Computed values

rev-vdW-DF2 gives La2SBr2 (R-3m) a volume of 30.1 A^3/atom.